## Ir5Si3 (space group Pbam)
r2SCAN results
net magnetic moment μ: 0.00 μB per atom

## Lu2LiNS2 (space group P-3m1)
r2SCAN results
net magnetic moment μ: 0.00 μB per atom

## NiMgSb (space group Pnma)
PBE results
net magnetic moment μ: 0.00 μB per atom

## ReNbO4Br4 (space group C2)
r2SCAN+rVV10 results
net magnetic moment μ: 0.00 μB per atom